When ordered Mg0.9375Zn0.0625O [No. 123] is calculated with DFT (r2SCAN), the vibrational free energy at 50 K is 73 meV/atom, the vibrational free energy at 100 K is 73 meV/atom, the vibrational free energy at 200 K is 68 meV/atom, the vibrational free energy at 298 K is 57 meV/atom, the vibrational free energy at 600 K is -11 meV/atom and the vibrational free energy at 1000 K is -158 meV/atom.
When SrCu2(TeO3)2Cl2 [No. 4] is calculated with DFT (r2SCAN), the vibrational free energy at 50 K is 53 meV/atom, the vibrational free energy at 100 K is 50 meV/atom, the vibrational free energy at 200 K is 35 meV/atom, the vibrational free energy at 298 K is 12 meV/atom, the vibrational free energy at 600 K is -98 meV/atom and the vibrational free energy at 1000 K is -300 meV/atom.
When CsRb2SiF7 [No. 127] is calculated with DFT (r2SCAN), the vibrational free energy at 50 K is 49 meV/atom, the vibrational free energy at 100 K is 45 meV/atom, the vibrational free energy at 200 K is 26 meV/atom, the vibrational free energy at 298 K is -1 meV/atom, the vibrational free energy at 600 K is -123 meV/atom and the vibrational free energy at 1000 K is -342 meV/atom.
We ran DFT (r2SCAN) on Cu4CdZnSn2S8 [P-42m] and found that its vibrational free energy at 50 K is 35 meV/atom, its vibrational free energy at 100 K is 31 meV/atom, its vibrational free energy at 200 K is 12 meV/atom, its vibrational free energy at 298 K is -17 meV/atom, its vibrational free energy at 600 K is -149 meV/atom and its vibrational free energy at 1000 K is -382 meV/atom.
When Ag4CdGe2S7 [Cc] is calculated with DFT (r2SCAN), the vibrational free energy at 50 K is 32 meV/atom, the vibrational free energy at 100 K is 25 meV/atom, the vibrational free energy at 200 K is 2 meV/atom, the vibrational free energy at 298 K is -32 meV/atom, the vibrational free energy at 600 K is -178 meV/atom and the vibrational free energy at 1000 K is -431 meV/atom.
When CaMn(BO3)2 [No. 148] is calculated with r²SCAN+U, the vibrational free energy at 50 K is 101 meV/atom, the vibrational free energy at 100 K is 101 meV/atom, the vibrational free energy at 200 K is 95 meV/atom, the vibrational free energy at 298 K is 85 meV/atom, the vibrational free energy at 600 K is 22 meV/atom and the vibrational free energy at 1000 K is -111 meV/atom.
When Tm2O2(CN2) [No. 164] is calculated with DFT (r2SCAN), the vibrational free energy at 50 K is 85 meV/atom, the vibrational free energy at 100 K is 84 meV/atom, the vibrational free energy at 200 K is 74 meV/atom, the vibrational free energy at 298 K is 58 meV/atom, the vibrational free energy at 600 K is -27 meV/atom and the vibrational free energy at 1000 K is -192 meV/atom.
We ran r²SCAN+U on ZrTiMoO6 [No. 7] and found that its vibrational free energy at 50 K is 68 meV/atom, its vibrational free energy at 100 K is 67 meV/atom, its vibrational free energy at 200 K is 59 meV/atom, its vibrational free energy at 298 K is 45 meV/atom, its vibrational free energy at 600 K is -36 meV/atom and its vibrational free energy at 1000 K is -199 meV/atom.
We ran r²SCAN+rVV10 on CsSnSe3 [P-1] and found that its vibrational free energy at 50 K is 19 meV/atom, its vibrational free energy at 100 K is 11 meV/atom, its vibrational free energy at 200 K is -19 meV/atom, its vibrational free energy at 298 K is -61 meV/atom, its vibrational free energy at 600 K is -233 meV/atom and its vibrational free energy at 1000 K is -522 meV/atom.
When C4H2KN3O [No. 14] is calculated with r²SCAN+rVV10, the vibrational free energy at 50 K is 154 meV/atom, the vibrational free energy at 100 K is 152 meV/atom, the vibrational free energy at 200 K is 143 meV/atom, the vibrational free energy at 298 K is 128 meV/atom, the vibrational free energy at 600 K is 56 meV/atom and the vibrational free energy at 1000 K is -83 meV/atom.
When BiInS2 [No. 160] is calculated with r²SCAN+rVV10, the vibrational free energy at 50 K is 21 meV/atom, the vibrational free energy at 100 K is 14 meV/atom, the vibrational free energy at 200 K is -14 meV/atom, the vibrational free energy at 298 K is -54 meV/atom, the vibrational free energy at 600 K is -219 meV/atom and the vibrational free energy at 1000 K is -497 meV/atom.
We ran r²SCAN+U on SrMn(PO4)2 [P-3] and found that its vibrational free energy at 50 K is 90 meV/atom, its vibrational free energy at 100 K is 88 meV/atom, its vibrational free energy at 200 K is 80 meV/atom, its vibrational free energy at 298 K is 66 meV/atom, its vibrational free energy at 600 K is -9 meV/atom and its vibrational free energy at 1000 K is -160 meV/atom.